First-principles data

PET-OMAD-S (machine-learned potential) predicts that stannite-type HgCu2GeTe4 has a Hill-averaged shear modulus GH of 18.14 GPa, a polycrystalline Young's modulus (Hill) of 48.68 GPa, an elastic constant C11 of 67.19 GPa, an elastic constant C12 of 45.00 GPa, an elastic constant C13 of 43.81 GPa and an elastic constant C33 of 63.50 GPa. DD-RSH-CAM gives GaAl3In2As4P2 (Cm) (at 3 GPa) a calculated lowest direct band-gap energy E_dir of 1.630 eV.